DFT results

Crystal  Symmetry  Theory  Heat of formation [eV/atom]
Sr$_2$AuAs  Amm2, orthorhombic  r²SCAN+rVV10  -1.07
Mn$_2$VGa  P4/mmm, tetragonal  r2SCAN  -0.29
Sc8FeBi2  Immm  r2SCAN  -0.24
Tl$_2$Sr$_3$O$_6$  Pbam, orthorhombic  r2SCAN  -2.03